compound & case & method & remark & result \\
\hline
InGaZnO$_{4}$ (amorphous) & Ga atom (bonded to 4 O; to 5 O without the defect; 2.43 Å from the defect) at an O vacancy (charge 0; the missing O was bonded to 3 In and 1 Ga; nearest metals In at 1.8 Å, In at 2.0 Å, In at 2.2 Å, Ga at 2.4 Å and Ga at 3.3 Å) & DFT (r2SCAN) & not checked against measurements; a learned potential made the glass; with the core hole its sign may differ & initial-state contribution to the Ga 1s binding energy shift from the average over Ga atoms in the defect-free film 0.12 eV; Ga 1s binding energy shift in the initial-state approximation, relative to the same atom without the defect 0.23 eV \\
α-cristobalite SiO2(101) with 4.9 single silanols per nm² & reaction O-Mg(C5H5)* + H2O → O-Mg(OH)* + CpH (co-reactant's ligand exchange; following O-H* + MgCp2 → O-Mg(C5H5)* + CpH; the grafted Mg is bonded to one O and one OH of the surface), 1.63 nm² cell & r2SCAN+rVV10 & - & Bader atomic charge Q(Mg) of the reacting atom in the transition-state structure 1.76 e; Bader atomic charge Q(O) of the reacting atom in the transition-state structure -1.28 e; Bader atomic charge Q(H) of the reacting atom in the transition-state structure 0.41 e \\